With DFT-PBEsol, we obtain for Mg₄Au₃Sb (I4/mmm) (remark: without LO-TO splitting) a highest zone-center phonon of 291 cm-1. With MACE-MPA-0 (machine-learned potential), we obtain for LaTaN₂O (P2₁/c) (remark: without LO-TO splitting) a highest zone-center phonon of 892 cm-1. Calculations on Al3N2Sb (Immm) with DFT-PBEsol (remark: without LO-TO splitting) yield a highest zone-center phonon of 653 cm-1. With r2SCAN+D3(BJ), we obtain for C₂₀H₁₀N₄S₂ (P1̄) (external pressure of 3 GPa) (remark: without LO-TO splitting) a highest zone-center phonon of 3258 cm-1. Calculations on TiTa₂VC₄ (R3m) with PET-OMAD-S (machine-learned potential) (remark: without LO-TO splitting) yield a highest zone-center phonon of 710 cm-1. Calculations on hcp Cu (P6₃/mmc) (+1.5% (0001) biaxial strain) with DFT-PBEsol (remark: without LO-TO splitting) yield a highest zone-center phonon of 261 cm-1. Calculations on ZrTiSi₂Se₂ (P4mm) with SOGGA (remark: without LO-TO splitting) yield a highest zone-center phonon of 373 cm-1. Calculations on Si₂AsP (Amm2) with PET-MAD-S 1.6 (machine-learned potential) (remark: without LO-TO splitting) yield a highest zone-center phonon of 434 cm-1.